RuWN₂ [#156] / DFT-PBEsol / density of electronic states g(E) within roughly 0.2 eV on either side of the Fermi level 0.602 states/eV per atom / mean Fermi speed 3.547 10⁵ m/s
monoclinic caustic soda [#11], +2% (001) biaxial strain / DFT-PBEsol / energy difference ΔE with respect to the unstrained lattice 2.162 meV atom⁻¹ / average in-plane normal stress (+ tensile, − compressive) 1.898 GPa
ScIn₂AlO₆ [#146] / MACE-MPA-0 (machine-learned potential) / elastic tensor component C44 78.71 GPa
NbW [#65], under 9 GPa pressure / DFT-PBEsol / density of electronic states g(E) within roughly 0.2 eV on either side of the Fermi level 0.576 states/eV per atom